Calculated properties

crystal, symmetry, system, theory, result
K2MnOF4, P4/mmm, transition: Néel, r2SCAN+U fit to orders, Curie-Weiss temperature by the fit to orders -488 K; magnon bandwidth by the fit to orders 77 meV; magnon speed by the fit to orders 42.5 km/s
monoclinic Pb5O4Te, P2_1/m, -, PBE, density 8.00 g/cm³; energy above competing phases 25 meV/atom; cohesive energy 3.90 eV/atom
orthorhombic MnAs2, Pnnm, -, r2SCAN, net magnetic moment 0.00 μB per atom
tetragonal Al4AsP3, I-42m, -, HSEsol, formation energy -0.68 eV per atom
K4BeP2, R-3m, "gap: HSE06, wavelength: 589, thickness: 500", "an independent-particle absorption spectrum (r2SCAN, shifted to HSE06's gap)", calculated height of the onset of absorption above the band gap 0.76 eV; refractive index at 589 nm 2.37; birefringence at 589 nm 0.497
tetragonal MnCoAl2, I4/mmm, -, PBE, density 5.58 g/cm³; energy above competing phases 69 meV/atom; cohesive energy 4.30 eV/atom; states at Fermi level 0.66 per eV per atom
monoclinic LaVOSe2, C2/m, -, r2SCAN, net magnetic moment 0.00 μB per atom
orthorhombic HgUO4, Cmmm, -, r2SCAN, net magnetic moment 0.00 μB per atom
K2NiO3, Cmcm, -, r2SCAN+rVV10, density 3.54 g/cm³; energy above competing phases 42 meV/atom; cohesive energy 3.84 eV/atom
monoclinic Cs2CuHg2O4, C2/c, -, r2SCAN+rVV10, density 7.09 g/cm³; energy above competing phases 60 meV/atom; cohesive energy 2.96 eV/atom
IrTe, P63/mmc, -, r2SCAN+rVV10, net magnetic moment 0.00 μB per atom
triclinic Hg7Al2Cl8, P-1, -, r2SCAN+D4, density 6.16 g/cm³